Compound, Space group, Case, Method, Remark, Result
boron nitride (BN), P6₃mc, "wurtzite structure, in tension along [0001], other stresses relaxed", r²SCAN, this method missed its lab check, ideal tensile strength (first peak of the true stress) 54.1 GPa; ratio of the ideal strength to the Young's modulus 0.051
a single Hf adatom at an A step (with a square microfacet) of Cu(111), -, -, GGA-PBEsol, "the same calculation in r2SCAN+rVV10 missed its lab check on metal adatoms; the adatom is metastable, as it's lower once it enters or rearranges the surface", "adsorption energy at the step's foot, from the free atom (negative if bound) -6.125 eV"
amorphous In-Ga-Zn oxide (In:Ga:Zn = 3:2:1), -, "O atom (bonded to 3 In and 1 Ga at 1.94 to 2.50 Å), defect-free, quenched sample 5", LAK on r2SCAN geometries, such values missed their lab check; a learned potential made the glass, quadrupole coupling C_Q of ¹⁷O 3.63 MHz
W at the symmetric Σ9 (221)[11̄0] tilt GB in Mo (bcc), -, "substituting for Mo, 1.12 solute atoms per nm²", LAK + Landauer transport, the same calculation in r2SCAN missed its lab check on pure metals' clean boundaries; the solute hardly binds there; the solute's site lies off the boundary plane; may not be converged, specific resistance added to the clean boundary's 0.004 fΩ m²; specific resistance 0.948 fΩ m²; mean electron reflection probability 52.2 %; Landauer conductance per area 0.5504 ×10¹⁵ S/m²